Computed values

Within unimolecular rate theory on CCSD(T)//PBE0-D3(BJ), gaseous MoBr3 (10 Pa in 100 Pa of N2) (remark: the same calculation in ωB97M-V missed its lab check on main-group rates) is found to have a lg(k_upper / s⁻¹) at 100 °C, one-step unimolecular decomposition, sum over channels of -30.5, a lg(k_upper / s⁻¹) at 200 °C, one-step unimolecular decomposition, sum over channels of -21.5, a lg(k_upper / s⁻¹) at 300 °C, one-step unimolecular decomposition, sum over channels of -15.7 and a lg(k_upper / s⁻¹) at 400 °C, one-step unimolecular decomposition, sum over channels of -11.6. Within unimolecular rate theory on CCSD(T)//PBE0-D3(BJ), gaseous ZrF4 (10 Pa in 100 Pa of N2) (remark: the same calculation in ωB97M-V missed its lab check on main-group rates; faster routes may be missing) is found to have a lg(k_upper / s⁻¹) at 100 °C, one-step unimolecular decomposition, sum over channels of -75.0, a lg(k_upper / s⁻¹) at 200 °C, one-step unimolecular decomposition, sum over channels of -54.4, a lg(k_upper / s⁻¹) at 300 °C, one-step unimolecular decomposition, sum over channels of -41.8 and a lg(k_upper / s⁻¹) at 400 °C, one-step unimolecular decomposition, sum over channels of -33.2. Within unimolecular rate theory on r2SCAN-D4//PBE0-D3(BJ), gaseous MoCl5 (10 Pa in 100 Pa of N2) (remark: the same calculation in ωB97M-V missed its lab check on main-group rates) is found to have a lg(k_upper / s⁻¹) at 100 °C, one-step unimolecular decomposition, sum over channels of -11.7, a lg(k_upper / s⁻¹) at 200 °C, one-step unimolecular decomposition, sum over channels of -5.9, a lg(k_upper / s⁻¹) at 300 °C, one-step unimolecular decomposition, sum over channels of -2.4, a lg(k_upper / s⁻¹) at 400 °C, one-step unimolecular decomposition, sum over channels of -0.1 and a temperature where the upper bound to the summed rate of one-step unimolecular decomposition pathways equals 0.01 s⁻¹ of 315 °C. gaseous NbF5 (10 Pa in 100 Pa of N2) was studied in unimolecular rate theory on r2SCAN-D4//PBE0-D3(BJ) (remark: the same calculation in ωB97M-V missed its lab check on main-group rates; faster routes may be missing), where its lg(k_upper / s⁻¹) at 100 °C, one-step unimolecular decomposition, sum over channels equals -57.1, its lg(k_upper / s⁻¹) at 200 °C, one-step unimolecular decomposition, sum over channels equals -41.2, its lg(k_upper / s⁻¹) at 300 °C, one-step unimolecular decomposition, sum over channels equals -30.9 and its lg(k_upper / s⁻¹) at 400 °C, one-step unimolecular decomposition, sum over channels equals -23.7. gaseous CH2CHNCH2 (10 Pa in 100 Pa of N2) was studied in unimolecular rate theory on ωB97M(2)//PBE0-D3(BJ) (remark: the same calculation in ωB97M-V missed its lab check on main-group rates; faster routes may be missing), where its lg(k_upper / s⁻¹) at 100 °C, one-step unimolecular decomposition, sum over channels equals -32.9, its lg(k_upper / s⁻¹) at 200 °C, one-step unimolecular decomposition, sum over channels equals -22.0, its lg(k_upper / s⁻¹) at 300 °C, one-step unimolecular decomposition, sum over channels equals -15.1, its lg(k_upper / s⁻¹) at 400 °C, one-step unimolecular decomposition, sum over channels equals -10.3 and its temperature where the upper bound to the summed rate of one-step unimolecular decomposition pathways equals 0.01 s⁻¹ equals 725 °C. Within unimolecular rate theory on r2SCAN-D4//PBE0-D3(BJ), gaseous RhH(CO)4 (10 Pa in 100 Pa of N2) (remark: the same calculation in ωB97M-V missed its lab check on main-group rates) is found to have a lg(k_upper / s⁻¹) at 100 °C, one-step unimolecular decomposition, sum over channels of 2.5, a lg(k_upper / s⁻¹) at 200 °C, one-step unimolecular decomposition, sum over channels of 4.4, a lg(k_upper / s⁻¹) at 300 °C, one-step unimolecular decomposition, sum over channels of 5.5 and a lg(k_upper / s⁻¹) at 400 °C, one-step unimolecular decomposition, sum over channels of 6.0. gaseous IrF4 (10 Pa in 100 Pa of N2) was studied in unimolecular rate theory on PBE0-D3(BJ) (remark: the same calculation in ωB97M-V missed its lab check on main-group rates), where its lg(k_upper / s⁻¹) at 100 °C, one-step unimolecular decomposition, sum over channels equals -36.5, its lg(k_upper / s⁻¹) at 200 °C, one-step unimolecular decomposition, sum over channels equals -25.6, its lg(k_upper / s⁻¹) at 300 °C, one-step unimolecular decomposition, sum over channels equals -18.7 and its lg(k_upper / s⁻¹) at 400 °C, one-step unimolecular decomposition, sum over channels equals -13.9. Within unimolecular rate theory on r2SCAN-D4//PBE0-D3(BJ), gaseous ZrBr3 (10 Pa in 100 Pa of N2) (remark: the same calculation in ωB97M-V missed its lab check on main-group rates; a ground state's spin is unsure) is found to have a lg(k_upper / s⁻¹) at 100 °C, one-step unimolecular decomposition, sum over channels of -47.4, a lg(k_upper / s⁻¹) at 200 °C, one-step unimolecular decomposition, sum over channels of -34.6, a lg(k_upper / s⁻¹) at 300 °C, one-step unimolecular decomposition, sum over channels of -26.4 and a lg(k_upper / s⁻¹) at 400 °C, one-step unimolecular decomposition, sum over channels of -20.7. Within unimolecular rate theory on ωB97M(2)//PBE0-D3(BJ), gaseous CoH(PF3)4 (10 Pa in 100 Pa of N2) (remark: the same calculation in ωB97M-V missed its lab check on main-group rates) is found to have a lg(k_upper / s⁻¹) at 100 °C, one-step unimolecular decomposition, sum over channels of -12.8, a lg(k_upper / s⁻¹) at 200 °C, one-step unimolecular decomposition, sum over channels of -5.7, a lg(k_upper / s⁻¹) at 300 °C, one-step unimolecular decomposition, sum over channels of -1.1, a lg(k_upper / s⁻¹) at 400 °C, one-step unimolecular decomposition, sum over channels of 2.1 and a temperature where the upper bound to the summed rate of one-step unimolecular decomposition pathways equals 0.01 s⁻¹ of 280 °C. gaseous cyclo[C(CH2CH3)CH2CH2CH2CH2CH] (10 Pa in 100 Pa of N2) was studied in unimolecular rate theory on CCSD(T)//PBE0-D3(BJ) (remark: the same calculation in ωB97M-V missed its lab check on main-group rates; faster routes may be missing), where its lg(k_upper / s⁻¹) at 100 °C, one-step unimolecular decomposition, sum over channels equals -23.7, its lg(k_upper / s⁻¹) at 200 °C, one-step unimolecular decomposition, sum over channels equals -15.5, its lg(k_upper / s⁻¹) at 300 °C, one-step unimolecular decomposition, sum over channels equals -9.6, its lg(k_upper / s⁻¹) at 400 °C, one-step unimolecular decomposition, sum over channels equals -5.3 and its temperature where the upper bound to the summed rate of one-step unimolecular decomposition pathways equals 0.01 s⁻¹ equals 505 °C. gaseous TaCl4 (10 Pa in 100 Pa of N2) was studied in unimolecular rate theory on CCSD(T)//PBE0-D3(BJ) (remark: the same calculation in ωB97M-V missed its lab check on main-group rates; a ground state's spin is unsure), where its lg(k_upper / s⁻¹) at 100 °C, one-step unimolecular decomposition, sum over channels equals -40.9, its lg(k_upper / s⁻¹) at 200 °C, one-step unimolecular decomposition, sum over channels equals -28.8, its lg(k_upper / s⁻¹) at 300 °C, one-step unimolecular decomposition, sum over channels equals -21.1 and its lg(k_upper / s⁻¹) at 400 °C, one-step unimolecular decomposition, sum over channels equals -15.7. Within unimolecular rate theory on PBE0-D3(BJ), gaseous WOCl4 (10 Pa in 100 Pa of N2) (remark: the same calculation in ωB97M-V missed its lab check on main-group rates) is found to have a lg(k_upper / s⁻¹) at 100 °C, one-step unimolecular decomposition, sum over channels of -21.9, a lg(k_upper / s⁻¹) at 200 °C, one-step unimolecular decomposition, sum over channels of -13.7, a lg(k_upper / s⁻¹) at 300 °C, one-step unimolecular decomposition, sum over channels of -8.6, a lg(k_upper / s⁻¹) at 400 °C, one-step unimolecular decomposition, sum over channels of -5.3 and a temperature where the upper bound to the summed rate of one-step unimolecular decomposition pathways equals 0.01 s⁻¹ of 545 °C.